formula, case, functional, remark, result
pristine TiN(100), "reaction [CH3S]* + Ru(tmm)(CO)3 → [CH3S]Ru(tmm)(CO)2* + CO (Ru(tmm)(CO)3 = tricarbonyl(trimethylenemethane)ruthenium) at a full inhibitor layer of methanethiol (bound by MeSH → CH3S* + ½ H2; 6.2 per nm²), lateral cell area 1.78 nm², under 10 Pa of gas", transition-state theory on r2SCAN+rVV10, not checked against measurements; an unconfirmed saddle; its electronic state is in doubt; with estimated vibrations, "log10 kr (reverse reaction, kr in s⁻¹) at 250 °C 8.8"
bare W(110), "reaction [C4H10O3P]* + MoCl5 → Cl* + [C4H10O3P]MoCl4* at a full inhibitor layer of butylphosphonic acid (bound by BuPO3H2 → PC4H10O3* + ½ H2; 5.4 per nm²), less one molecule per cell,, 1.48 nm² cell, gas at 10 Pa", transition-state theory on r2SCAN+rVV10, "not checked against measurements; from a constrained structure, not a true saddle; the reference layer relaxed to a lower form; the top may be a constrained point on the way into the layer; with estimated vibrations", "log10 kr (reverse reaction, kr in s⁻¹) at 400 °C 6.7"
clean Ru(0001), "reaction RuCp2 → C10H9Ru* + H* (by C-H scission; RuCp2 = bis(cyclopentadienyl)ruthenium) at a full inhibitor layer of ethanol (bound by EtOH → C2H5O* + ½ H2; 5.7 per nm²), lateral cell area 1.57 nm², under 10 Pa of gas", transition-state theory on r2SCAN+rVV10, "not checked against measurements; an unconfirmed saddle; the inhibitors move aside, over an unknown barrier; with estimated vibrations", "log10 kr (reverse reaction, kr in s⁻¹) at 250 °C 7.2; log10 of the probability of reaction per gas-surface collision at 250 °C -7.9"
clean Mo(110), "reaction MoOF4 → MoOF3* + F* at a full inhibitor layer of butanethiol (bound by BuSH → C4H9S* + ½ H2; 5.9 per nm²), lateral cell area 1.54 nm², under 10 Pa of gas", transition-state theory on r2SCAN+rVV10, "not checked against measurements; from a constrained structure, not a true saddle; the inhibitors move aside, over an unknown barrier; the top may be a constrained point on the way into the layer; with estimated vibrations", "log10 kr (reverse reaction, kr in s⁻¹) at 400 °C -0.5"
a-HfO2 with an OH site density of 6.7 sites/nm², "reaction [C5H9O2]* + HfCp(NMe2)3 → NMe2* + [C5H9O2]Hf(C5H5)(NMe2)2* (HfCp(NMe2)3 = (cyclopentadienyl)tris(dimethylamido)hafnium) at a full inhibitor layer of pivalic acid (bound by tBuCOOH + OH* → C5H9O2* + H2O; 3.3 per nm²), less one molecule per cell,, lateral cell area 1.19 nm², under 10 Pa of gas", transition-state theory on ωB97M-V//r2SCAN+rVV10, "not checked against measurements; a product has no bond to the surface, and might desorb; an unconfirmed saddle; one patch of a glass that a learned potential made; with estimated vibrations", "log10 kr (reverse reaction, kr in s⁻¹) at 250 °C -2.5"
a-Al2O3 with 7.2 F/nm², "reaction MoF6 → MoF5* + F*, lateral cell area 1.11 nm², under 10 Pa of gas", transition-state theory on ωB97M-V//r2SCAN+rVV10, "r2SCAN+rVV10 missed its lab check on sticking probabilities; a lower, reacted state exists; one patch of a glass that a learned potential made; the slab has a lower form", "log10 kr (reverse reaction, kr in s⁻¹) at 250 °C 11.6"
bare Cu(111), "reaction Hf(NEtMe)4 → C12H31HfN4* + H* (by C-H scission; Hf(NEtMe)4 = tetrakis(ethylmethylamido)hafnium) at a full inhibitor layer of acetic acid (bound by AcOH → C2H3O2* + ½ H2; 6.7 per nm²), 1.48 nm² cell, gas at 10 Pa", transition-state theory on r2SCAN+rVV10, "not checked against measurements; a product has no bond to the surface, and might desorb; the inhibitors move aside, over an unknown barrier; with estimated vibrations", "log10 kr (reverse reaction, kr in s⁻¹) at 250 °C 6.4"
a-SiO2 with an OH site density of 4.1 sites/nm², "reaction O-H* + Hf(NEtMe)4 → O-Hf(NEtMe)3* + HNEtMe (Hf(NEtMe)4 = tetrakis(ethylmethylamido)hafnium) at a full inhibitor layer of trimethoxy(propyl)silane (bound by Si(nPr)(OMe)3 + H* → SiC5H13O2* + CH4O; 2.8 per nm²), less one molecule per cell,, lateral cell area 1.45 nm², under 10 Pa of gas", transition-state theory on r2SCAN+rVV10, "not checked against measurements; from a constrained structure, not a true saddle; one patch of a glass that a learned potential made; the slab has a lower form; with estimated vibrations", "log10 kr (reverse reaction, kr in s⁻¹) at 250 °C 5.6; log10 of the probability of reaction per gas-surface collision at 250 °C -3.6"